formula & symmetry & case & functional & result \\
\hline
Cu & #225 & F adatom on the (111) surface, surface: vicinal (557) (no reconstruction), step: type A (close-packed, square microfacet), terrace width: 12.4 Å, coverage: 1 F per 7.6 Å of step, site: terrace-center hcp, coordination: 3 terrace Cu & GGA-PBEsol & vertical distance above the unrelaxed terrace plane 1.45 Å; shortest F-Cu interatomic distance 2.08 Å \\
Pd & #225 & cadmium impurity atom on the (111) facet, hcp-site adsorption of Cd on the 13.4 Å wide terraces of unreconstructed (557), A steps ({100} microfacets), 1 adatom per 8.2 Å of step & GGA-PBEsol & vertical distance above the unrelaxed terrace plane 2.15 Å; shortest Cd-Pd interatomic distance 2.68 Å \\